Compound	Space group	Case	Theory	Remark	Result
β-Si3N4	P63/m	interstitial Rh, net spin 1 μB at charge 0 and 0 μB at charge -1	HSE06	other motions may carry the capture; the carrier changes its orbital on the way; such barriers missed their lab check, and real ones can be far lower	non-radiative hole-capture barrier by Marcus theory, starting from charge state -1 1.64 eV
the gas-phase reaction PMe2 → PMe + Me	-	-	a collision-limit estimate on CCSD(T)//PBE0-D3(BJ)	not checked against measurements	upper-limit estimate of log10(k<sub>∞</sub> / s⁻¹) at T = 200 °C -13.0; upper-limit estimate of log10(k<sub>∞</sub> / s⁻¹) at T = 300 °C -7.6; upper-limit estimate of log10(k<sub>∞</sub> / s⁻¹) at T = 400 °C -3.9
α-diantimony tritelluride	-	nitrogen in an interstitial position	HSE06	this charge state isn't settled	nearest-neighbour N–Te distance, charge state -1 2.05 Å; nearest-neighbour N–Sb distance, charge state -3 2.07 Å
amorphous InGaZnO_x (In/Ga/Zn molar ratio 1/3/6)	-	O atom (bonded to 2 In and 2 Zn; 2.91 Å from the defect) at interstitial H (charge -1; as H on metal; nearest metals Zn at 1.7 Å, In at 1.9 Å, Zn at 2.8 Å, Zn at 2.9 Å and Zn at 3.2 Å)	LAK on r2SCAN geometries	such values missed their lab check; a learned potential made the glass; usually not the lowest form at this charge	¹⁷O NMR quadrupolar coupling parameter C_Q 2.26 MHz
amorphous HfO2 with 6.7 OH per nm²	-	reaction C3H7Cl2Si* + H2O → C3H8Cl2OSi + H* at a full inhibitor layer of trichloro(propyl)silane (bound by Si(nPr)Cl3 + H* → SiC3H7Cl2* + HCl; 2.5 per nm²), 1.19 nm² cell, gas at 10 Pa	transition-state theory on optB88-vdW//r2SCAN+rVV10	r2SCAN+rVV10 missed its lab check on layers' densities and losses; a higher saddle may lie on the way; a lower path may exist; one patch of a glass that a learned potential made; other bonds change too; the loss may only thin the layer; with estimated vibrations	log10 of the net rate per site in s⁻¹ at 150 °C, for this reaction in the absence of competing ones -10.4; log10 of the net rate per site in s⁻¹ at 250 °C, for this reaction in the absence of competing ones -8.4; log10 of the net rate per site in s⁻¹ at 350 °C, for this reaction in the absence of competing ones -7.0; log10 of the net rate per site in s⁻¹ at 450 °C, for this reaction in the absence of competing ones -6.0
bare bixbyite In2O3(111)	-	etch step CF4(g) → CF3 (on 1 O) + F (on 2 In) (CF4 breaking its C-F bond), 1.78 nm² cell	transition-state theory on r2SCAN+rVV10	not checked against measurements	log10 reaction rate (s⁻¹ per free site, from gas, 1 Torr, 25 °C) -26.5; log10 reaction rate (s⁻¹ per free site, from gas, 1 Torr, 250 °C) -14.1; log10 reaction rate (s⁻¹ per free site, from gas, 1 Torr, 600 °C) -7.3; log₁₀ of the surface reaction rate constant k (s⁻¹) from the adsorbed state at 25 °C -21.6; log₁₀ of the surface reaction rate constant k (s⁻¹) from the adsorbed state at 250 °C -7.2; log₁₀ of the surface reaction rate constant k (s⁻¹) from the adsorbed state at 600 °C 0.5
threefold-coordinated Si with two O and one Si neighbours and an unpaired dangling bond, near the SiO<sub>2</sub>/Si(001) interface (model 2)	-	0.9 Å into the amorphous SiO2 from interface 1, total charge 0, reaction: Si• + HF → Si-F + H	r2SCAN+rVV10	one path at one site in one model; a route with other bond changes is lower; the released atom ends up bonded, not free; an end point may not be fully relaxed; more than one step, with one saddle converged; not checked against measurements	E<sub>a</sub> (forward) 0.94 eV
C at O's lattice site in an m-HfO<sub>2</sub>(010) stack between TiN(001) electrodes	-	d = 2.2 Å from the electrode's outermost plane, interface 1, 3 Hf + 1 Ti coordination, 9.4×10¹³ cm^-2	LAK	one site in one model; includes another atom's leaving its site	number of electrons the electrode gains from the defect, from Bader analysis -0.81; Bader charge on C -1.90 e
isolated neutral Ru–Ba diatomic system	-	ΔE = E<sub>pair</sub> − ΣE_atom, lowest electronic state identified	scalar-relativistic LDA	not checked against measurements	interaction potential at an internuclear distance of 1.4 Å 34.50 eV; interaction potential at an internuclear distance of 1.5 Å 18.99 eV; interaction potential at an internuclear distance of 1.6 Å 9.166 eV; interaction potential at an internuclear distance of 1.8 Å -0.678 eV; interaction potential at an internuclear distance of 2 Å -3.804 eV; interaction potential at an internuclear distance of 2.2 Å -4.213 eV
wurtzite zinc monoxide	-	complex formed by a zinc vacancy and a copper atom occupying a zinc lattice site, charge -2, spin 1/2, about Cs symmetry, nucleus: Zn with 4 O at 1.88 to 2.01 Å, 3.16 Å from the atom with the most spin, mean of 2 alike	HSE06	the isotropic part lacks core polarization	principal component of A(⁶⁷Zn) with the smallest absolute value -2.75 MHz; principal component of A(⁶⁷Zn) with the second-largest absolute value -2.89 MHz; ⁶⁷Zn A-tensor principal value (largest by magnitude) -3.94 MHz
elementary step *TiBr → *Ti + *Br on the Al-terminated (110) surface of Al<sub>3</sub>Ti	-	-	optB88-vdW//rev-vdW-DF2	this method puts whole depositions too far uphill; the program warned about an electronic state	energy of reaction with all species adsorbed separately 0.87 eV
aqueous H<sub>2</sub>O<sub>2</sub> + Ti(OH)<sub>3</sub>(NHTi(OH)<sub>3</sub>) reaction that gives Ti(OH)<sub>3</sub>(OOH) + Ti(OH)<sub>3</sub>(NH<sub>2</sub>)	-	solutes in molecular (undissociated) form, 1 M in pure water, implicit solvation only	ωB97M-V/SMD//B3LYP-D4	checked against only a few measurements	G(products) − G(reactants) at 25 °C -76.8 kJ/mol; Δ<sub>r</sub>E (electronic) -67.2 kJ/mol
AlN(0001), with OH on three in four of the top Al atoms and H2O on the rest	-	band of the O-H stretch of weakly hydrogen-bonded OH bonded to Al (the lower in wavenumber of 2 such; 5 modes per cell), 1.0 nm² cell	rev-vdW-DF2	the slab has an unscreened polarization field	ω<sub>harm</sub> (intensity-weighted mean) 3571 1/cm
gas-phase dissociative electron attachment e⁻ + TaF4(NHtBu) → TaF3(NHtBu) + F⁻	-	-	ωB97M-V//ωB97X-D3(BJ)	not checked against measurements	thermochemical onset at 0 K 2.80 eV
isolated neutral Sn–Xe diatomic system	-	lowest electronic state found, head-on collision, vs. center-of-mass energy	scalar-relativistic MP2	not checked against measurements	distance of closest approach at 1 eV 2.547 Å; distance of closest approach at 3 eV 2.279 Å; distance of closest approach at 10 eV 1.947 Å; distance of closest approach at 30 eV 1.630 Å; distance of closest approach at 100 eV 1.287 Å; distance of closest approach at 300 eV 1.014 Å
isolated neutral Cu–Hg diatomic system	-	lowest electronic state located, positive if the negative end points away from Hg	scalar-relativistic r2SCAN	-	dipole moment at R = 1.4 Å 0.76 D; dipole moment at R = 1.5 Å 0.72 D; dipole moment at R = 1.6 Å 0.69 D; dipole moment at R = 1.8 Å 0.64 D; dipole moment at R = 2 Å 0.61 D; dipole moment at R = 2.2 Å 0.61 D
β-ZrF<sub>4</sub> (100) surface	-	reaction Zr* + 4 F* + 2 pyridine(g) → Zr vacancy + ZrF4(py)2(g) (py = pyridine) at a top Zr atom (originally bonded to 6 F), 1.54 nm² supercell	RPBE//r2SCAN+rVV10	not checked against measurements	ΔE<sub>rxn</sub> per atom removed (overall reaction) -0.43 eV
a single Ru adatom at a B step (with a triangular microfacet) of Ir(111)	-	-	transition-state theory on PBEsol with r2SCAN+rVV10's prefactor	the same calculation in r2SCAN+rVV10 missed its lab check on barriers; functionals disagree on its spin	single-path rate of adatom descent at the step via the hopping mechanism at 25 °C 2.8e+06 s⁻¹; single-path rate of adatom descent at the step via the hopping mechanism at 100 °C 4.1e+07 s⁻¹; single-path rate of adatom descent at the step via the hopping mechanism at 250 °C 8.7e+08 s⁻¹; single-path rate of adatom descent at the step via the hopping mechanism at 400 °C 4.7e+09 s⁻¹
bare (0001) face of ruthenium	-	reaction HfI4 → HfI3* + I* at a full inhibitor layer of 3-hexyne (bound by hexyne → C6H9* + ½ H2; 3.2 per nm²), less one molecule per cell,, surface cell area 1.57 nm², p = 10 Pa	transition-state theory on r2SCAN+rVV10	not checked against measurements; from a constrained structure, not a true saddle; other bonds change too; the inhibitors move aside, over an unknown barrier; the rate leaves out the wait in a deeper state, so may be far too fast; the top may be a constrained point on the way into the layer; with estimated vibrations	log10 of the net rate per site in s⁻¹ at 150 °C, for this reaction in the absence of competing ones 0.5; log10 of the net rate per site in s⁻¹ at 250 °C, for this reaction in the absence of competing ones 0.2; log10 of the net rate per site in s⁻¹ at 350 °C, for this reaction in the absence of competing ones 0.1
amorphous SiO<sub>2</sub> surface bearing 4.1 OH per square nanometer	-	etch step (*O)2SiF2 + H2O(g) + H2O(g) → (*O)SiF2(OH) + *OH + H2O(g) (H2O breaking the Si-O back bond, with a second H2O as the proton's relay; once the site has reacted with 1 HF), fourfold-coordinated Si, initially 1.57/1.58 Å from its F neighbors and 1.60/1.61 Å from its O neighbors, 1.61 Å bond dissociates, 1.45 nm² simulation cell	r2SCAN+rVV10	one patch of a glass that a learned potential made; one site of one small amorphous model; the surface is metastable, as it has a lower form	lower bound on the imaginary frequency of the transition state 329 1/cm
hydroxylated monoclinic ZrO<sub>2</sub>(-111) surface (4.5 bridging OH/nm²)	-	surface O atom (bonded to 2 Zr, and to Hf of the adsorbate; 0.3 Å below the adsorbate-free surface's top heavy atom) beside the adsorbed product of the step O-H* + O-Hf(C5H5)(NMe2)2* → (O)2Hf(C5H5)(NMe2)* + HNMe2 (earlier: HfCp(NMe2)3 binds at O-H and loses NMe2 as HNMe2), 0.75 nm⁻² coverage	PBEsol ΔSCF on r2SCAN+rVV10 geometries	its lab check passed, but had no case like this; the product may have lower forms	O 1s core-electron binding energy (CEBE) from the adsorbate-free substrate's vacuum level on a scale anchored to one measured line 534.87 eV; O 1s BE shift from the substrate signal 0.04 eV
isolated neutral Si–Ag diatomic system	-	lowest electronic state found, head-on collision, vs. center-of-mass energy	scalar-relativistic CCSD(T)	not checked against measurements	distance of closest approach at 3000 eV 0.3641 Å
appearance of F⁺ from gaseous SiH<sub>3</sub>F under electron impact (co-products: SiH<sub>3</sub> + 2 e⁻)	-	-	r2SCAN-D4//ωB97X-D3(BJ)	not checked against measurements	thermochemical onset at 0 K 23.77 eV
amorphous InGaZnO<sub>4</sub> generated with a cooling rate of 270 K/ps	-	O atom (bonded to 3 In; 2.74 Å from the defect) at an O vacancy holding two H (charge 0; as two H on metals; the missing O was bonded to 2 In, 1 Ga and 1 Zn; nearest metals Ga at 1.8 Å, In at 2.2 Å, In at 2.3 Å, Zn at 2.3 Å and In at 3.6 Å)	HSE06 on r2SCAN geometries	such values missed their lab check; a learned potential made the glass	¹⁷O NMR quadrupolar coupling parameter C_Q -4.11 MHz